DFT results

With DFT (r2SCAN), we obtain for an In atom (with a share of the trapped electrons; neighbours O at 2.22, 2.32 and 2.52 Å; nearest metal Zn at 3.06 Å; 3.89 Å from the defect) at interstitial H (charge -1; as a hydroxyl; nearest metals Zn at 2.4 Å, Ga at 2.4 Å, Ga at 2.8 Å, Ga at 3.4 Å and Ga at 3.6 Å) in amorphous phase of InGaZnO$_4$ (270 K/ps quench) (remark: a learned potential made the glass; metals trap two of the electrons, and in HSE06 such forms are almost never as stable as charge +1; includes a lasting rearrangement of the glass) a defect-induced increase in the s-electron population of the atom's sphere of 0.36.